rhombohedral LaFeO3, under uniaxial strain of -1% in the [0001] direction | LDA | net moment 0.8 μB/atom; vs observed: unstrained LaFeO3 (orthorhombic perovskite, Pnma): saturation moment per atom = 0.0088 μB (single crystal, in a saturating field, weak ferromagnetic moment of canted antiferromagnet, bulk)
HfV2S6 (P-31m) | LDA | net moment 0.2 μB/atom
V2SSe2Te (P3m1) | r2SCAN+SOC | net moment 0.4 μB/atom
tetragonal La2Cr2O3S2 (I4/mmm, no. 139) | rev-vdW-DF2+SOC (remark: not the ground state) | net moment 0.8 μB/atom
trigonal SrMn2As2 (P-3m1, no. 164) | HSE06 (remark: not the ground state; doubtful: it relaxed to a cell whose proportions differ from the given one's by over 8%) | net moment 2.0 μB/atom
BaCa2FeO5 (Immm) | r2SCAN | net moment 0.4 μB/atom
MnV2O4 (Fd-3m) | PBEsol (remark: not the ground state) | net moment 1.2 μB/atom; vs observed: saturation moment per atom = 0.293 μB (spinel, 4 K)
rhombohedral Ni3Cu2 (R-3m, no. 166), at 8 gigapascals | HISS | net moment 0.6 μB/atom
trigonal Na2MnO2 (P-3m1, no. 164) | PBEsol+SOC | net moment 0.8 μB/atom
trigonal Co5Pd (P-3m1, no. 164), at 10 gigapascals | MVS | net moment 1.6 μB/atom
orthorhombic FeCo3Ni2Zn2N2 (Fmmm, no. 69) | HSE06 | net moment 0.7 μB/atom
VF2Cl2 (P2/c), at 3 GPa | optB88-vdW+SOC | net moment 0.2 μB/atom
Na2RuCl6 (R-3), on the lattice of Na2RuBr6 | PBEsol | net moment 0.2 μB/atom
cubic MnCo7 (Fm-3m, no. 225) | HSE06 | net moment 2.0 μB/atom
tetragonal CaRuO4 (I41/a, no. 88), (001) plane strained biaxially by -1% | r2SCAN | net moment 0.0 μB/atom
trigonal HfCrC (P3m1, no. 156) | r2SCAN | net moment 0.6 μB/atom
Heusler NbCo2Al (Fm-3m, no. 225), under biaxial strain of +1.6% in the (001) plane, other dimensions fixed | HSE06 | net moment 0.5 μB/atom; vs observed: unstrained NbCo2Al (Fm-3m): saturation moment per atom = 0.338 μB (at 4.2 or 5 K)
tetragonal CoPd2Al3 (P4/mmm, no. 123) | r2SCAN+rVV10 | net moment 0.1 μB/atom
tetragonal Mn4Al3Si (P4/mmm, no. 123), (001) plane strained biaxially by +0.75% | PBEsol+SOC | net moment 0.8 μB/atom
monoclinic Cu2CrInO4 (C2/m, no. 12) | HSE06 (remark: not the ground state) | net moment 0.0 μB/atom
MoPt2Co (P4/mmm) | PBEsol | net moment 0.6 μB/atom
HfCo2Au (P4/mmm) | LDA+SOC | net moment 0.2 μB/atom
cubic ZnV2O4 (Fd-3m, no. 227) | r2SCAN+rVV10 (remark: not the ground state) | net moment 0.6 μB/atom
CuV2O6 (P-1), +1% uniaxial strain along [001] | PBEsol+SOC | net moment 0.1 μB/atom